Calculated properties

At the r²SCAN + Landauer transport level, the Σ17 (334)[1-10] symmetric tilt grain boundary in bcc Mo (remark: this method missed its lab check; may not be converged) shows a specific resistance of 0.741 fΩ m², a mean electron reflection probability of 47.3 % and a Landauer conductance per area of 0.6377 ×10¹⁵ S/m².
According to r²SCAN+rVV10, the reaction HBr(g) → Br(surface) + 1/2 H2(g) on TiN(100) + 1.4 Br/nm² (adsorbed on the bare surface) (simulation cell with a 0.71 nm² cross-section parallel to the surface) (remark: not checked against measurements) has a mean reaction energy (from zero up to this coverage) of -2.02 eV.
According to r²SCAN+rVV10, the reaction O-H* + Hf(NMe2)4 → O-Hf(NMe2)3* + HNMe2 (Hf(NMe2)4 = tetrakis(dimethylamido)hafnium) at a full inhibitor layer of 3-hexyne (bound by hexyne + H* → C6H11*; 2.8 per nm²) on Cu2O(100) with 5.6 bridging OH per nm² (a model of copper's native oxide) (1.43 nm² cell) has a reacting H-N distance at the transition state of 1.07 Å, a reacting Hf-O distance at the transition state of 2.74 Å, a reacting O-H distance at the transition state of 1.58 Å and a reacting Hf-N distance at the transition state of 2.28 Å.
According to RPBE//rev-vdW-DF2, the surface reaction RuO4_ads → RuO3_ads + O_ads on Ru(0001) with 9.8 × 10¹⁴ cm⁻² of preadsorbed O (1.02 nm² of surface per periodic cell) (remark: this method puts whole depositions too far uphill) has a reaction energy (each species adsorbed separately) of -0.83 eV.
At the r²SCAN + T-matrix and Boltzmann transport level, a rhodium dopant on a silicon site (RhSi) in zinc-blende silicon carbide (defects of charge +1 at 1 × 10²⁰ cm⁻³, no scattering by free electrons or holes) (remark: this method missed its lab check on dopants that give free carriers; may not be converged in the phonon mesh) shows a lattice thermal conductivity at 300 K (with only the defect's mass change) of 224 W/(m K).
At the DD-r²SCAN level, a defect pair of a chlorine dopant on an oxygen site and a nitrogen dopant on an oxygen site (ClO–NO) in monoclinic gallium(III) oxide (minimum-energy configuration at every charge state) (remark: not checked against measurements) shows a relaxation volume (charge 0) of 12.4 Å³, a slope of the formation energy with tensile biaxial strain in the (001) plane (charge 0) of -172 meV/% and a slope of the formation energy with tensile strain under uniaxial stress along [100] (charge 0) of -44 meV/%.
At the DFT (r2SCAN) level, an In atom (with a share of the trapped electrons; neighbours O at 2.06, 2.13 and 2.20 Å; nearest metal Zn at 2.56 Å; 2.83 Å from the defect) at interstitial H (charge -1; as a hydroxyl; nearest metals Zn at 2.7 Å, In at 2.8 Å, In at 2.8 Å, In at 2.8 Å and Zn at 2.9 Å) in amorphous In-Ga-Zn oxide (In:Ga:Zn = 5:1:3) (remark: a learned potential made the glass; it may ionize in a larger cell; metals trap two of the electrons, and in HSE06 such forms are almost never as stable as charge +1; includes a lasting rearrangement of the glass) shows a gain of s electrons in the atom's sphere (relative to the same atom without the defect) of 0.20.
According to HISS, a stack of Al-doped HfO2/SiO2 on Si(001) (interface 3, the second interface of SiO2 with HfO2) (remark: one small model of the interface; the same calculation in HSE06 missed its lab check) has a valence band offset (VBM of amorphous SiO2 less that of amorphous HfO2) of -0.58 eV and a conduction band offset (CBM of amorphous HfO2 less that of amorphous SiO2) of -1.60 eV.
At the harmonic transition-state theory on RPBE//rev-vdW-DF2 level, the elementary step Ta(CH3O)(NH)(ad) → Ta(NH)(ad) + CH3O(ad) on ε-TaN(10-11) terminated by N atoms shows a log10 of the forward rate constant in s⁻¹ (200 °C) of -1.3, a log10 of the forward rate constant in s⁻¹ (300 °C) of 1.1, a log10 of the forward rate constant in s⁻¹ (400 °C) of 2.7 and a log10 of the backward rate constant in s⁻¹ (300 °C, per site at unit coverages) of 8.4.
According to r²SCAN+rVV10, the reaction PH3(g) → PH2* + H* (dissociative adsorption) at the two atoms of one dimer (bare Si and bare Si) on clean Si(001)-2x1 with its in-plane lattice constant changed by +1.5% (cell cross-section 2.44 nm² parallel to the surface) has a P-Si distance at the transition state (a bond that the reaction forms) of 2.28 Å, a H-Si distance at the transition state (a bond that the reaction forms) of 2.05 Å, a P-H distance at the transition state (a bond that the reaction breaks) of 1.57 Å and a lower bound on the transition state's imaginary frequency of 917 cm-1.
At the LAK on r²SCAN geometries level, an O atom (bonded to 2 In and 1 Zn; to 3 In and 1 Zn without the defect; 1.82 Å from the defect) at an O vacancy holding one H (charge +1; as H on metal; the missing O was bonded to 3 In and 1 Zn; nearest metals Zn at 2.2 Å, In at 2.2 Å, In at 2.3 Å, In at 2.3 Å and Zn at 3.4 Å) in a-InZnO (In:Zn = 2:1) (remark: such values missed their lab check; a learned potential made the glass) shows a quadrupole coupling C_Q of ¹⁷O of 4.12 MHz.
At the ωB97M-V/SMD//B3LYP-D4 with 12 explicit outer waters plus a DLPNO-CCSD(T) correction found without them level, the complexation equilibrium [Pd(H2O)4]²⁺ + CH2N5⁻ ⇌ [Pd(CH3N5)(OH)(H2O)2]⁺ + H2O in water (ligand, in any protonation state: 5-aminotetrazolate) (remark: the same calculation in ωB97M-V/SMD missed its lab check; the method's mean absolute error on like measurements is 2.3 log units; a structure keeps a stray imaginary mode) shows a log10 of the binding constant at 25 °C of 9.3.
At the r²SCAN+rVV10 level, tin-doped Hf0.5Zr0.5O2, monoclinic P21/c polymorph, 12.5% cation-site doping (0 GPa, Hf14Zr14Sn4O64 quasirandom supercell, single configuration) shows an effective coordination number of Sn of 6.5, a mean bond length of Sn of 2.112 Å, an effective coordination number of Hf of 6.7, a mean bond length of Hf of 2.127 Å, an effective coordination number of Zr of 6.7 and a mean bond length of Zr of 2.138 Å.
According to LAK on r²SCAN geometries, an O atom (neighbours In at 2.12 Å (which has 4 O), In at 2.19 Å (5 O), In at 2.27 Å (7 O), In at 2.28 Å (5 O); 2.64 Å from the defect) at an O vacancy (charge +1; the missing O was bonded to 2 In and 1 Ga; nearest metals Ga at 2.0 Å, In at 2.1 Å, In at 2.2 Å, Ga at 3.7 Å and In at 3.7 Å) in a-InGaO (In:Ga = 1:1) (remark: a learned potential made the glass; this form is never the stable one in HSE06) has a net s spin on the atom (in its PAW sphere) of 0.008 electrons and a net p spin on the atom (in its PAW sphere) of 0.066 electrons.
According to a collision-limit estimate on r²SCAN-D4//PBE0-D3(BJ), the gas-phase reaction Cu(dmap)2 → Cu(dmap) + dmap (dmap: 1-dimethylamino-2-propoxo) (remark: not checked against measurements) has a log10 of an upper bound on the high-pressure rate constant in s⁻¹ (200 °C) of -18.5, a log10 of an upper bound on the high-pressure rate constant in s⁻¹ (300 °C) of -11.5 and a log10 of an upper bound on the high-pressure rate constant in s⁻¹ (400 °C) of -6.6.
At the r²SCAN ΔSCF level, an O atom (bonded to 1 Ti at 2.06 Å, 2 Hf at 2.14 to 2.21 Å and 1 La at 2.48 Å; bonded to the added La; 2.1 Å into the amorphous HfO2 from the electrode's outer plane) at La on Hf's site (2.9 Å into the amorphous HfO2 from the electrode's outer plane) in a stack of MIM capacitor with TiN(001) electrodes, amorphous HfO2 and amorphous SiO2 dielectrics and 1.7 added O per nm² (remark: atoms' shifts narrowly missed their lab check; one small model of the interface; includes a wider rearrangement of the stack; the shift's zero is unsure by a few tenths of an eV) shows a core-level O 1s binding-energy shift (relative to the mean line 3 to 5.5 Å from the metal in the amorphous HfO2 without the defect) of -0.65 eV.
According to r²SCAN+rVV10, the etch step (*O)3SiCl + Cl2(g) → (*O)2SiCl2 + *OCl (Cl2 breaking the Si-O back bond) on (101) surface of α-cristobalite SiO2 with a single-silanol density of 4.9 nm⁻² (computational cell spanning 1.63 nm² in the surface plane) (remark: charges from the smooth valence density) has a total Bader charge of the atoms that came from the gas (at the transition state) of -0.45 e and a total Bader charge of the atoms that came from the gas (with the products adsorbed) of -0.55 e.
At the r²SCAN-D4//ωB97X-D3(BJ) level, the reaction InHF2(g) + e⁻ → InF2(g) + H⁻(g) (remark: not checked against measurements) shows a thermochemical threshold energy at 0 K of 2.10 eV.
According to DFT (r2SCAN), an In atom (bonded to 5 O; 3.33 Å from the defect) at interstitial H (charge -1; as a hydroxyl; nearest metals Ga at 2.5 Å, Zn at 2.5 Å, Ga at 2.9 Å, Zn at 2.9 Å and Zn at 3.2 Å) in amorphous InGaZnO4 of low density (4.75 g/cm³) (remark: not checked against measurements; a learned potential made the glass; metals trap two of the electrons, and in HSE06 such forms are almost never as stable as charge +1; includes a lasting rearrangement of the glass; without the cell's charged background, about 0.2 eV higher per unit of positive charge; with the core hole its sign may differ) has an initial-state In 1s binding-energy shift (relative to its element's mean in the defect-free film) of 0.17 eV and an initial-state In 1s binding-energy shift (relative to the same atom without the defect) of 0.15 eV.
According to rev-vdW-DF2 on r²SCAN+rVV10 geometries, one O2 molecule on free-standing graphene with a six-atom hole (one ring) whose 6 rim atoms are replaced by N (at the transition state for passing through) has a net spin moment of 2 μB.
According to RPBE + harmonic transition-state theory on rescaled r²SCAN geometries and vibrations, Ar migration by the interstitial mechanism in NiAl (space group Pm-3m) (under 1 bar of Ar, as if the solution stayed dilute and no compound formed) (remark: not checked against measurements; the small cell strains the interstitial, raising its energy; the small cell strains the saddle, raising its energy) has a log10 of the permeability in atoms/(m s) (100 °C) of -139.1, a log10 of the permeability in atoms/(m s) (400 °C) of -70.2 and a log10 of the permeability in atoms/(m s) (800 °C) of -38.3.
According to CCSD(T)//ωB97X-D3(BJ), the gas-phase electron-impact dissociative ionization e + YFCl2 → YCl2⁺ + F + 2e (remark: not checked against measurements) has a thermochemical threshold energy at 0 K of 13.47 eV.
According to ωB97M-V/C-PCM//B3LYP-D4, the Si–Si oxidation reaction between the ClO⁻ anion and the Si(SiH3)F2–SiH3 molecular cluster model of silicon in water (with 3 more explicit water molecules and 1 mol dm⁻³ etchant, oxidation in more than one step, not the most favourable route found) (remark: this method missed its lab check) has a Gibbs energy barrier at 25 °C (largest rise from the reactants or any minimum reached first) of 48.3 kJ/mol.
According to r²SCAN+rVV10, an F atom (bonded to C, and to Hf of the surface) of intact adsorbed CHF3 on hydroxylated monoclinic HfO2(-111) surface (2.3 terminal OH/nm², 2.3 bridging OH/nm²) (coverage = 0.76/nm2) has a bond length F-C of 1.39 Å, a bond length F-Hf (to the surface) of 2.45 Å and a height above the adsorbate-free surface's top heavy atom of 0.6 Å.